| formula | space group | method | remark | net magnetic moment μ [μB/atom] |
|---|---|---|---|---|
| TbRh3Sn2 | P-3m1 | r2SCAN | 4f moments left out | 0.00 |
| PbFCl-type CaClF | - | r2SCAN | - | 0.00 |